First-principles data

The (11-20) facet of GdLuO3 in R3c was studied in r²SCAN, where its surface energy equals 1.38 J/m2.

Within r2SCAN+rVV10, the (1 2 0) facet of TlCdAsSe3 in Pmn2_1 is found to have a surface energy of 0.38 J/m2.

Within r2SCAN+rVV10, the (1 1 0) facet of Ba8CuZnGa2N8 in Pmmm is found to have a surface energy of 0.69 J/m2.

The (0001) facet of Bi2TeS2 in R-3m was studied in r²SCAN, where its surface energy equals 0.03 J/m2.

Within r²SCAN, the (0 1 0) facet of CsNaV2O6 in C2/c is found to have a surface energy of 0.20 J/m2.

The (0 1 0) facet of ScSeS in P-1 was studied in r²SCAN, where its surface energy equals 0.31 J/m2.

The (1 0 1) facet of CeMgSbN in P4/nmm was studied in r²SCAN, where its surface energy equals 0.73 J/m2.

Within r²SCAN, the (11-20) surface of SnGeTe2 in R3m is found to have a surface energy of 0.36 J/m2.

The (10-11) facet of V4SiC3 in P6_3/mmc was studied in r²SCAN, where its surface energy equals 1.99 J/m2.

Within r2SCAN+rVV10, the (2 1 1) facet of MgHgSn2P4 in I-4 is found to have a surface energy of 0.80 J/m2.

Within r2SCAN+rVV10, the (1 1 1) facet of CsRbKSb in F-43m is found to have a surface energy of 0.28 J/m2.

The (2 1 0) facet of LiCaO in P4/nmm was studied in r²SCAN, where its surface energy equals 0.71 J/m2.

The (02-21) surface of Tl3AsS3 in R3m was studied in r2SCAN+rVV10, where its surface energy equals 0.35 J/m2.

Within r²SCAN, the (121) surface of KMgPO4 in Pna21 (remark: perhaps lowered by a distortion) is found to have a surface energy of 0.72 J/m2.

The (10-12) surface of Ir3Sn2Bi in P-62m was studied in r²SCAN, where its surface energy equals 1.33 J/m2.

Within r2SCAN+rVV10, the (0001) facet of NaSiB3 in R-3m is found to have a surface energy of 1.40 J/m2.